Simulation summary

Task: estimate the HSE06 result for LiNbO3-type MgTiO3 (space group R3c).
Answer: calculated direct band gap 5.32 eV and calculated band-gap energy (incl. SOC) 5.10 eV
In experiments on MgTiO3 (R-3), the band gap is 3.7 eV (298 K). In experiments on MgTiO3 (geikielite, R-3), the band gap is 3.7 eV.

Task: estimate the r2SCAN+rVV10 result for Cs2SeBr4Cl2 (space group I4/mmm).
Answer: calculated direct band gap 2.35 eV

Q: What does HSE06 give for Sr2MgRhO6 (space group I4/m)?
A: The calculated direct band gap is 1.01 eV.

Task: estimate the HSE06 result for Rb3TlZn2F8 (space group P-3m1).
Answer: calculated direct band gap 5.50 eV, calculated band-gap energy (incl. SOC) 5.14 eV and calculated smallest same-k valence-to-conduction gap with SOC 5.36 eV

Task: estimate the r2SCAN+rVV10 result for ordered Ba0.8Sr0.2Cl2 (space group I4/m).
Answer: calculated direct band gap 5.84 eV

Task: estimate the HSE06 result for Pr2USe5 (space group Pnma) (remark: 4f levels left out).
Answer: calculated direct band gap 1.43 eV

Q: What does HSE06 give for Rb2CoH5 (space group P4/mmm)?
A: The calculated direct band gap is 3.12 eV and the calculated band-gap energy (incl. SOC) is 3.08 eV.

Task: estimate the HSE06 result for CsAgF3 (space group I4/mmm).
Answer: calculated direct band gap 1.31 eV

Task: estimate the HSE06 result for La3O4At (space group P4/mmm).
Answer: calculated direct band gap 3.93 eV, calculated band-gap energy (incl. SOC) 3.08 eV and calculated smallest same-k valence-to-conduction gap with SOC 3.12 eV

Q: What does r2SCAN give for Sr6Mg7H26 (space group C2/m)?
A: The calculated direct band gap is 3.85 eV.

Task: estimate the r2SCAN+rVV10 result for Rb6Si2OS6 (space group P21/c).
Answer: calculated direct band gap 3.65 eV

Task: estimate the HSE06 result for C18H15FO (space group Pc).
Answer: calculated direct band gap 4.55 eV and calculated band-gap energy (incl. SOC) 4.55 eV

Q: What does r2SCAN give for RbGaSiO4 (space group P31c)?
A: The calculated direct band gap is 4.71 eV.

Task: estimate the HSE06 result for Li3Ni3IO8 (space group R-3m).
Answer: calculated direct band gap 2.72 eV and calculated band-gap energy (incl. SOC) 2.71 eV

Q: What does HSE06 give for NaMgScBr6 (space group P-31c)?
A: The calculated direct band gap is 4.56 eV, the calculated band-gap energy (incl. SOC) is 4.40 eV and the calculated smallest same-k valence-to-conduction gap with SOC is 4.42 eV.

Q: What does r2SCAN+rVV10 give for CsGeBrF2 (space group P21/m)?
A: The calculated direct band gap is 4.00 eV.

Task: estimate the HSE06 result for Zr3N4 (space group R-3m).
Answer: calculated direct band gap 2.09 eV and calculated band-gap energy (incl. SOC) 1.92 eV
In experiments on Zr3N4 (cubic Th3P4 type, I-43d), the band gap is 1.6 eV (direct; spectroscopy combined with theory, soft X-ray spectroscopy).

Task: estimate the HSE06 result for CuPt-ordered Ga0.5Al0.5As (space group R3m).
Answer: calculated direct band gap 1.72 eV, calculated band-gap energy (incl. SOC) 1.60 eV and calculated smallest same-k valence-to-conduction gap with SOC 1.60 eV

Task: estimate the HSE06 result for YIn(PO4)2 (space group I-4m2).
Answer: calculated direct band gap 5.29 eV and calculated band-gap energy (incl. SOC) 5.29 eV

Q: What does r2SCAN+U give for Ni2Mn3O8 (space group Pmn21)?
A: The calculated direct band gap is 1.96 eV.

Q: What does HSE06 give for Li2CuHgF8 (space group C2/m)?
A: The calculated direct band gap is 2.16 eV and the calculated band-gap energy (incl. SOC) is 2.13 eV.

Task: estimate the HSE06 result for C14H12CuN8S2 (space group C2/c).
Answer: calculated direct band gap 3.25 eV

Q: What does HSE06 give for MgNb2Ir3Sb3 (space group Cc)?
A: The calculated direct band gap is 1.26 eV, the calculated band-gap energy (incl. SOC) is 1.15 eV and the calculated smallest same-k valence-to-conduction gap with SOC is 1.25 eV.

Task: estimate the HSE06 result for TlUVO6 (space group C2).
Answer: calculated direct band gap 3.88 eV, calculated band-gap energy (incl. SOC) 3.58 eV and calculated smallest same-k valence-to-conduction gap with SOC 3.61 eV

Q: What does HSE06 give for RuAsSe (space group P21)?
A: The calculated direct band gap is 1.91 eV and the calculated band-gap energy (incl. SOC) is 1.65 eV.

Task: estimate the r2SCAN+U result for MgCo2V2O8 (space group Pm).
Answer: calculated direct band gap 2.81 eV

Q: What does HSE06 give for C14H13Ag2NO5P2 (space group P-1)?
A: The calculated direct band gap is 4.19 eV and the calculated band-gap energy (incl. SOC) is 4.09 eV.

Q: What does r2SCAN give for BaYF5 (space group P-1)?
A: The calculated direct band gap is 7.92 eV.

Q: What does HSE06 give for TiVO3 (space group R3c)?
A: The calculated direct band gap is 1.67 eV.

Q: What does HSE06 give for Ba3Ti2S7 (space group I4/mmm)?
A: The calculated direct band gap is 0.82 eV, the calculated band-gap energy (incl. SOC) is 0.58 eV and the calculated smallest same-k valence-to-conduction gap with SOC is 0.76 eV.

Task: estimate the HSE06 result for Ruddlesden–Popper Li2SrNb2O7 (space group I4/mmm).
Answer: calculated direct band gap 3.47 eV and calculated band-gap energy (incl. SOC) 2.98 eV

Task: estimate the HSE06 result for K5AmO5 (space group C2/m).
Answer: calculated direct band gap 2.64 eV